| compound | symmetry | system | method | calculated bandgap [eV] |
|---|---|---|---|---|
| Ca3Cd4In2 | C2/m | on the lattice of Ca3Ag4In2 | r2SCAN | 0.00 |